DFT results

According to PET-OMat-S (machine-learned potential), Ir<sub>4</sub>PtNi<sub>2</sub>Al (R-3m) has a min. optical phonon freq. at Γ (imag. as negative) of 65.01 cm⁻¹.
At the SevenNet-0 (machine-learned potential) level, IrCo<sub>3</sub>Si<sub>4</sub> (R3) (+2% axial strain in the [0001] direction) shows a min. optical phonon freq. at Γ (imag. as negative) of 107.7 cm⁻¹.
According to LDA, ordered In<sub>0.5</sub>Ga<sub>0.5</sub>Se (R3m) (biaxially strained by -0.8% in the (0001) plane) has a min. optical phonon freq. at Γ (imag. as negative) of 47.40 cm⁻¹.
According to PET-OMAD-S (machine-learned potential), ScInN2 (R-3m) (+2.4% biaxial strain in the (0001) plane) has a min. optical phonon freq. at Γ (imag. as negative) of 142.1 cm⁻¹.
According to PET-OMat-S (machine-learned potential), akimotoite (magnesium metasilicate) (+2% strain along [0001], no Poisson relaxation) has a min. optical phonon freq. at Γ (imag. as negative) of 248.5 cm⁻¹.
According to SevenNet-0 (machine-learned potential), ferroelectric LiNbO3 (R3c) has a min. optical phonon freq. at Γ (imag. as negative) of 134.2 cm⁻¹.
According to SevenNet-l3i5 (machine-learned potential), ordered PbHf<sub>0.5</sub>Ti<sub>0.5</sub>O<sub>3</sub> (R3m) has a min. optical phonon freq. at Γ (imag. as negative) of -52.21 cm⁻¹.
At the PBE+D3(BJ) level, monoclinic indium monoselenide (+1.5% axial strain in the [010] direction) shows a min. optical phonon freq. at Γ (imag. as negative) of 49.80 cm⁻¹.
According to CHGNet 0.3.0 (machine-learned potential), calcite-type cobalt carbonate (-1.5% axial strain in the [0001] direction) has a min. optical phonon freq. at Γ (imag. as negative) of 78.22 cm⁻¹.
At the AM05 level, ZrCd<sub>3</sub> (Pm-3m) shows a min. optical phonon freq. at Γ (imag. as negative) of 112.7 cm⁻¹.
According to PET-MAD-S 1.6 (machine-learned potential), FeSi-type ruthenium monosilicide (P2<sub>1</sub>3) (biaxially strained by +2% in the (001) plane) has a min. optical phonon freq. at Γ (imag. as negative) of 131.0 cm⁻¹.
At the GGA-PBEsol level, ordered GaAs<sub>0.5</sub>Sb<sub>0.5</sub> (P3m1) shows a min. optical phonon freq. at Γ (imag. as negative) of 40.33 cm⁻¹.
At the SevenNet-l3i5 (machine-learned potential) level, Mn<sub>6</sub>ZnGeC<sub>2</sub> (P4/mmm) shows a min. optical phonon freq. at Γ (imag. as negative) of 90.90 cm⁻¹.
According to PET-MAD-S 1.6 (machine-learned potential), ordered Ga<sub>0.5</sub>Al<sub>0.5</sub>As<sub>0.5</sub>Sb<sub>0.5</sub> (R3m) has a min. optical phonon freq. at Γ (imag. as negative) of 59.57 cm⁻¹.
According to PET-OMat-S (machine-learned potential), Nb<sub>3</sub>Co<sub>3</sub>SnGeSi<sub>2</sub> (Pm) has a min. optical phonon freq. at Γ (imag. as negative) of 85.75 cm⁻¹.
According to PET-MAD-S 1.6+D3(BJ) (machine-learned potential), GaB<sub>7</sub>N<sub>4</sub>P<sub>4</sub> (Pmm2) has a min. optical phonon freq. at Γ (imag. as negative) of -98.00 cm⁻¹.